First-principles data

Sb2STe2 (space group R3m), sheet, 1 layer | r²SCAN+D3(BJ) (remark: doubtful) | electron affinity χ: 3.97 eV
Ca<sub>3</sub>BN<sub>3</sub> (space group P4/mmm), (110) slab, 7.6 Å thin film | PBE | ⟨d<sub>NN</sub>⟩: 1.892 Å | film thickness (nucleus to nucleus): 5.070 Å | separation of the closest pair of atoms: 1.356 Å
Nb<sub>2</sub>W<sub>3</sub>C<sub>2</sub>N<sub>3</sub> (space group P3m1), phosphorus at the carbon position (site 2 of 2), site fraction 1/8 | PBEsol | energy of substitution: 1.03 eV
PtSSe (space group P2<sub>1</sub>/m), 2D slab, 1-layer slab | PBE | IP: 5.73 eV
ordered Ga<sub>0.75</sub>Al<sub>0.25</sub>As<sub>0.5</sub>P<sub>0.25</sub>Sb<sub>0.25</sub> (space group Pm) | PBEsol | V/N: 23.4 Å³ per atom
Ag (space group R-3m), (0001) slab, 7.3 Å thin film | PET-OMat-S (machine-learned potential) | γ<sub>surf</sub>: 0.72 J/m^2 [experimental value: Ag (Fm-3m): mean surface energy 1.14 J/m²]
ordered Ta<sub>0.5</sub>Nb<sub>0.5</sub>WS<sub>4</sub> (space group Pmm2), antimony at the tungsten position (site 2 of 2), site fraction 1/4 | rev-vdW-DF2 (remark: doubtful: it includes the strain energy of another functional's geometry) | energy of substitution: 4.61 eV
ordered InAs<sub>0.5</sub>P<sub>0.5</sub> (space group P3m1), (11-20) slab, 4.2 Å thin film | r²SCAN+rVV10 (remark: doubtful: it includes the strain energy of another functional's geometry) | γ<sub>surf</sub>: 0.59 J/m^2
W<sub>2</sub>MoCrN<sub>4</sub> (space group P-3m1), vanadium at the chromium position, site fraction 1/4 | r2SCAN (remark: doubtful) | unit-cell parameter a: 2.851 Å | c lattice constant: 11.16 Å | mean distance between the dopant and its 6 nearest neighbours: 2.132 Å | atomic volume change ΔΩ/Ω<sub>0</sub>: 1.796 %
GeSiN2O (space group P21), (001) surface, 9.6 Å film | HSE06@PBE | IP: 7.44 eV
La<sub>2</sub>YLuO<sub>6</sub> (space group Cm), (010) slab, 5.7 Å thin film | PBE | γ<sub>surf</sub>: 1.09 J/m^2
α-cristobalite GeO<sub>2</sub>, (100) slab, 7.5 Å thin film | PBEsol | ⟨d<sub>NN</sub>⟩: 1.750 Å | film thickness (nucleus to nucleus): 4.896 Å | separation of the closest pair of atoms: 1.740 Å
ordered In<sub>0.5</sub>Al<sub>0.5</sub>N (space group Pmn2<sub>1</sub>), oxygen at the nitrogen position (next to 3 Al and 1 In), 12.5% O-doped | LAK | calculated largest gap near E<sub>F</sub>: 1.036 eV | calculated energy gap between occupied and unoccupied states: 0.000 eV [experimental value: In0.5Al0.5N (alloy, wurtzite, P63mc): optical gap 2.56 eV (film, sputtered on sapphire, degenerate n-type 10^20-10^21 cm-3, Burstein-Moss shifted)]
HfSiC<sub>2</sub> (space group P6<sub>3</sub>mc), (11-20) slab, 8.3 Å thin film | PBEsol | calculated direct gap E<sub>g</sub>,dir: 1.096 eV
MoSeTe (space group P-6m2) | MS2 (remark: doubtful: it includes the strain energy of another functional's geometry) | ΔH<sub>f</sub>: -0.48 eV per atom
HfPtS<sub>4</sub> (space group P2/m), 2D slab, 2-layer stack | LDA | electron affinity χ: 5.41 eV